DFT results

HISS gives V_Si near the interface of SiO2 on the polar faces of 4H-SiC, model 3 (distance 3.2 Å into the 4H-SiC layer from interface 1, 4H-SiC Si-face (0001) / SiO2, site with 4 bonds to C) (remark: one site in one model; the defect moves or rebonds away from this site; a broken-symmetry spin state; the same calculation in HSE06 missed its lab check) a transition level above valence band of 4H-SiC (+1/0) of 2.11 eV and a transition level above valence band of 4H-SiC (0/-1) of 1.80 eV. HISS predicts that interstitial hydrogen near the 4H-SiC(0001)/Al2O3 interface (5.1 Å inside 4H-SiC at interface 2 with Al2O3 (C face, (000-1)), bonds to 1 C plus 1 Si in the +1 charge state and to 3 Si in the -1 charge state) (remark: one site in one model; the same calculation in HSE06 missed its lab check) has a transition level above valence band of 4H-SiC (+1/-1) of 2.12 eV.